{"compound": "amorphous In-Ga-O with In:Ga = 2:1", "system": "O atom (bonded to 3 In and 1 Ga; 3.12 Å from the defect) at an O vacancy holding one H (charge +1; as H on metal; the missing O was bonded to 2 In and 1 Ga; nearest metals Ga at 1.9 Å, In at 2.0 Å, In at 2.1 Å, Ga at 3.4 Å and In at 3.6 Å)", "method": "HSE06 on r2SCAN geometries", "remark": "such values missed their lab check; a learned potential made the glass", "¹⁷O QCC (C_Q) [MHz]": -1.25}